DFT results

With MACE-MPA-0 (machine-learned potential), we obtain for PbHgS2 [R-3m] (remark: without LO-TO splitting) a highest zone-center phonon frequency of 221 cm⁻¹.